Calculated properties

crystal & system & method & remark & result \\
\hline
otherwise H-covered 4H-SiC(0001) & reaction H(g) + NH2* → NH* + H2(g) (abstraction by a radical) at a surface Si atom, a neighbouring Si bears H, 0.98 nm² cell & transition-state theory on r2SCAN+rVV10 & this method missed its lab check on barriers & log10 of the rate in s⁻¹ per unoccupied site for gas-phase reactant at 1 Torr crossing the barrier at 1100 °C 3.3; log10 of the rate in s⁻¹ per unoccupied site for gas-phase reactant at 1 Torr crossing the barrier at 1350 °C 3.6; log10 of the rate in s⁻¹ per unoccupied site for gas-phase reactant at 1 Torr crossing the barrier at 1600 °C 3.8 \\
Cl/Si0.5Ge0.5(100)-(2×1) at a coverage of one Cl on each dimer atom & etch step (*Ge)GeCl3 + HCl(g) → *GeH + GeCl4(g) (HCl breaking the last Ge-Ge back bond; once the site has reacted with 2 Cl2), Ge–Cl = 2.17/2.17/2.18 Å and Ge–Ge = 2.57 Å at the reacting Ge before scission of its 2.57 Å bond, 1.22 nm² supercell & transition-state theory on HSE06-D3(BJ)//r2SCAN+rVV10 & r2SCAN+rVV10 missed its lab check on barriers; includes the strain of a crowded layer; one random arrangement of the alloy & log10 of the forward rate per vacant site (s⁻¹) from the gas at a reactant partial pressure of 1 Torr and 25 °C -6.0; log10 of the forward rate per vacant site (s⁻¹) from the gas at a reactant partial pressure of 1 Torr and 250 °C -1.7; log10 of the forward rate per vacant site (s⁻¹) from the gas at a reactant partial pressure of 1 Torr and 600 °C 0.8; log10(k/s⁻¹) for barrier crossing from the adsorbed state at 25 °C -0.7; log10(k/s⁻¹) for barrier crossing from the adsorbed state at 250 °C 4.9 \\
α-cristobalite SiO2(101) with 4.9 single silanols per nm² & reaction O-W(NtBu)2(NMe2)* + H2O2 → O-W(NtBu)2(OOH)* + HNMe2 (co-reactant's ligand exchange; following O-H* + W(NtBu)2(NMe2)2 → O-W(NtBu)2(NMe2)* + HNMe2; the grafted W is bonded to one O of the surface), 1.63 nm² cell & transition-state theory on rev-vdW-DF2//r2SCAN+rVV10 & r2SCAN+rVV10 missed its lab check on barriers; the products lie above the transition state & log10 of the gas-surface reaction rate per available site (s⁻¹) at a reactant partial pressure of 1 Torr and 100 °C 3.1; log10 of the gas-surface reaction rate per available site (s⁻¹) at a reactant partial pressure of 1 Torr and 200 °C 2.4; log10 of the gas-surface reaction rate per available site (s⁻¹) at a reactant partial pressure of 1 Torr and 300 °C 1.9; log10 of the gas-surface reaction rate per available site (s⁻¹) at a reactant partial pressure of 1 Torr and 400 °C 1.6; log10(k/s⁻¹) from the adsorbed state at 100 °C 5.9; log10(k/s⁻¹) from the adsorbed state at 200 °C 7.1 \\
adsorbate-free GaAs(001) with the c(4×4)α structure & reaction Si2H6(g) → SiH3* + SiH3* (dissociative adsorption; SiH3 goes to the Ga atom and SiH3 to the As atom) at the two atoms of one dimer (bare Ga and bare As), central member of a block of dimers, supercell area 1.28 nm² & transition-state theory on RPBE//r2SCAN+rVV10 & r2SCAN+rVV10 missed its lab check on barriers & log10 of the rate in s⁻¹ per unoccupied site for gas-phase reactant at 1 Torr crossing the barrier at 400 °C -8.6; log10 of the rate in s⁻¹ per unoccupied site for gas-phase reactant at 1 Torr crossing the barrier at 550 °C -6.6; log10 of the rate in s⁻¹ per unoccupied site for gas-phase reactant at 1 Torr crossing the barrier at 700 °C -5.2 \\
dimerized Si(100)-(2×1) with one terminal Si-F bond per dimer atom & etch step (*Si)2(*SiF)SiF + Cl2(g) → (*Si)2SiClF + *SiClF (Cl2 breaking the Si-Si dimer bond), 1.18 nm² slab model & transition-state theory on HSE06-D3(BJ)//r2SCAN+rVV10 & r2SCAN+rVV10 missed its lab check on barriers; a lower path may exist; for an etchant aimed at that atom, though a free one may go elsewhere & log10 of the forward rate per vacant site (s⁻¹) from the gas at a reactant partial pressure of 1 Torr and 25 °C -3.8; log10 of the forward rate per vacant site (s⁻¹) from the gas at a reactant partial pressure of 1 Torr and 250 °C -1.1; log10 of the forward rate per vacant site (s⁻¹) from the gas at a reactant partial pressure of 1 Torr and 600 °C 0.5; log10(k/s⁻¹) for barrier crossing from the adsorbed state at 25 °C 2.7; log10(k/s⁻¹) for barrier crossing from the adsorbed state at 250 °C 6.6 \\
Ge(110), with one H on each top Ge atom & etch step Br2(g) → Br (on a further Ge and a further Ge) + Br (on a further H), with the surface's Ge-Ge and Ge-H parted, which frees HBr (the first reaction of Br2 near the Ge-Ge back bond of (*Ge)(*GeH)2GeH), 1.36 nm² cell & transition-state theory on HSE06-D3(BJ)//r2SCAN+rVV10 & r2SCAN+rVV10 missed its lab check on barriers; another bond may react more easily & log10 of the forward rate per vacant site (s⁻¹) from the gas at a reactant partial pressure of 1 Torr and 25 °C -6.4; log10 of the forward rate per vacant site (s⁻¹) from the gas at a reactant partial pressure of 1 Torr and 250 °C -2.9; log10 of the forward rate per vacant site (s⁻¹) from the gas at a reactant partial pressure of 1 Torr and 600 °C -0.9; log10(k/s⁻¹) for barrier crossing from the adsorbed state at 25 °C -1.8; log10(k/s⁻¹) for barrier crossing from the adsorbed state at 250 °C 4.1; log10(k/s⁻¹) for barrier crossing from the adsorbed state at 600 °C 7.3 \\
(0001) surface of fluorinated α-Al2O3, 15.3 F atoms/nm² & ligand transfer F* + GaCl3 → Cl* + GaFCl2, which hands Cl to a top Al atom (originally bonded to 3 O and 3 F), A = 1.37 nm² per surface cell & transition-state theory on HSE06-D3(BJ)//r2SCAN+rVV10 & r2SCAN+rVV10 missed its lab check on barriers; a surface atom is also pulled from its site; the products lie above the transition state & base-10 logarithm of the forward rate per unoccupied site in s⁻¹, from the gas at 1 Torr, 150 °C -20.0; base-10 logarithm of the forward rate per unoccupied site in s⁻¹, from the gas at 1 Torr, 250 °C -15.9; base-10 logarithm of the forward rate per unoccupied site in s⁻¹, from the gas at 1 Torr, 350 °C -13.0; log10(k/s⁻¹) from the adsorbed state at 150 °C -14.3; log10(k/s⁻¹) from the adsorbed state at 250 °C -9.2; log10(k/s⁻¹) from the adsorbed state at 350 °C -5.7 \\
otherwise clean GaP(110) & reaction AsH3(g) + CH3* → AsH2* + CH4(g) (exchange with a surface group; the molecule's H atom bonds to the surface group's C atom, and the rest of the molecule stays on the surface) at a surface Ga atom, a neighbouring P bears H, 1.25 nm² cell & transition-state theory on HSE06-D3(BJ)//r2SCAN+rVV10 & not checked against measurements & log10 of the gas-surface reaction rate per available site (s⁻¹) at a reactant partial pressure of 1 Torr and 400 °C 0.6; log10 of the gas-surface reaction rate per available site (s⁻¹) at a reactant partial pressure of 1 Torr and 550 °C 0.8; log10 of the gas-surface reaction rate per available site (s⁻¹) at a reactant partial pressure of 1 Torr and 700 °C 0.9; log10(k/s⁻¹) from the adsorbed state at 400 °C 4.2; log10(k/s⁻¹) from the adsorbed state at 550 °C 5.6; log10(k/s⁻¹) from the adsorbed state at 700 °C 6.5 \\
hydroxylated m-HfO2(-111), OH_t = 2.3 nm⁻² and OH_br = 2.3 nm⁻² (t = terminal, br = bridging) & reaction O-AlMeCl* + H2O → O-AlCl(OH)* + CH4 (co-reactant's ligand exchange; following O-H* + AlMe2Cl → O-AlMeCl* + CH4; the grafted Al is bonded to one O and one OH of the surface), lateral cell area of 1.31 nm² & transition-state theory on HSE06-D3(BJ)//r2SCAN+rVV10 & r2SCAN+rVV10 missed its lab check on barriers; a higher saddle may lie on the way; a lower path may exist; the barrier may be largely the molecule's release from another site & log10 of the rate in s⁻¹ per unoccupied site for gas-phase reactant at 1 Torr crossing the barrier at 400 °C -1.5; log10(k/s⁻¹) from the adsorbed state at 100 °C -10.3; log10(k/s⁻¹) from the adsorbed state at 200 °C -5.4; log10(k/s⁻¹) from the adsorbed state at 300 °C -2.2; log10(k/s⁻¹) from the adsorbed state at 400 °C 0.1 \\
clean GaN (10-10) & reaction N2H4(g) → NH2* + NH2* (dissociative adsorption; NH2 goes to the Ga atom and NH2 to the N atom) at two bonded surface atoms (bare Ga and bare N), lateral cell area of 1.32 nm² & transition-state theory on r2SCAN+rVV10 & this method missed its lab check on barriers; its electronic state is in doubt & log10 of the rate in s⁻¹ per unoccupied site for gas-phase reactant at 1 Torr crossing the barrier at 700 °C -0.6; log10 of the rate in s⁻¹ per unoccupied site for gas-phase reactant at 1 Torr crossing the barrier at 900 °C 0.2; log10 of the rate in s⁻¹ per unoccupied site for gas-phase reactant at 1 Torr crossing the barrier at 1100 °C 0.8; log10(k/s⁻¹) from the adsorbed state at 700 °C 0.8; log10(k/s⁻¹) from the adsorbed state at 900 °C 3.4; log10(k/s⁻¹) from the adsorbed state at 1100 °C 5.3 \\
H-passivated Ge(001)-(2×1) & reaction Ga(CH3)3(g) + H* → Ga(CH3)2* + CH4(g) (exchange with a surface group; the two bonds swap partners) at a surface Sn atom next to Ge, lateral cell area of 2.56 nm² & transition-state theory on ωB97M-V//r2SCAN+rVV10 with a CCSD(T) cluster correction & not checked against measurements & log10 of the rate in s⁻¹ per unoccupied site for gas-phase reactant at 1 Torr crossing the barrier at 300 °C -4.1; log10 of the rate in s⁻¹ per unoccupied site for gas-phase reactant at 1 Torr crossing the barrier at 400 °C -3.4; log10 of the rate in s⁻¹ per unoccupied site for gas-phase reactant at 1 Torr crossing the barrier at 500 °C -2.9; log10(k/s⁻¹) from the adsorbed state at 300 °C 3.5; log10(k/s⁻¹) from the adsorbed state at 400 °C 4.8; log10(k/s⁻¹) from the adsorbed state at 500 °C 5.8 \\
clean monoclinic ZrO2(001) surface & etch step CH3F(g) → CH3 (on 1 O) + F (on 2 Zr) (CH3F breaking its C-F bond), 1.07 nm² slab model & transition-state theory on HSE06-D3(BJ)//r2SCAN+rVV10 & not checked against measurements; the surface is metastable, as it has a lower form & log10 of the forward rate per vacant site (s⁻¹) from the gas at a reactant partial pressure of 1 Torr and 250 °C -5.0; log10 of the forward rate per vacant site (s⁻¹) from the gas at a reactant partial pressure of 1 Torr and 600 °C -2.0; log10(k/s⁻¹) for barrier crossing from the adsorbed state at 25 °C -11.4; log10(k/s⁻¹) for barrier crossing from the adsorbed state at 250 °C -1.2; log10(k/s⁻¹) for barrier crossing from the adsorbed state at 600 °C 4.3 \\